Simulation summary

[r²SCAN] Mn3O8Re (P-3m1): net magnetic moment = 0.00 μB/atom
[PBEsol] VMo2MnB8 (R3m): net magnetic moment = 0.14 μB/atom
[r²SCAN] Co3Fe4Ni (Im-3m): net magnetic moment = 2.29 μB/atom
[r²SCAN] DyZr3N2 (P2/m) (remark: 4f moments left out): net magnetic moment = 0.00 μB/atom
[r²SCAN+rVV10] Bi2CoTe5 (C2): net magnetic moment = 0.00 μB/atom
[r²SCAN] O3Sr4 (I-43m): net magnetic moment = 0.00 μB/atom
[r²SCAN+U+rVV10] CrF7Mo (Cmcm) (remark: the magnetic order is undecided): net magnetic moment = 0.00 μB/atom
[r²SCAN] O3Te (Fd-3m): net magnetic moment = 0.00 μB/atom
[r²SCAN] MnCoGa6 (Cmmm): net magnetic moment = 0.00 μB/atom
[r²SCAN+rVV10] ScSe2 (C2/m): net magnetic moment = 0.00 μB/atom
[r²SCAN+rVV10] As4F9In3 (R-3m): net magnetic moment = 0.00 μB/atom
[r²SCAN+rVV10] BiRuF7 (P21) (remark: the magnetic order is undecided): net magnetic moment = 0.00 μB/atom